First-principles data

rMS-RPBEl predicts that CaZrPbO5 (P-1) (+2.4% uniaxial strain along [100], other dimensions held) has a calculated E$_{gap}$ of 1.67 eV. HSE06+D3(BJ) predicts that WSTe (R3m, rhombohedral) has a calculated E$_{gap}$ of 1.07 eV. HISS gives WRh2 (Cmcm) a calculated E$_{gap}$ of 0.00 eV. HISS+SOC gives LaSnN (P4/nmm) a calculated E$_{gap}$ of 0.00 eV.